Within DD-RSH-CAM, Sr2CaTe3 (P-3m1) is found to have a calculated minimum direct energy gap of 3.625 eV.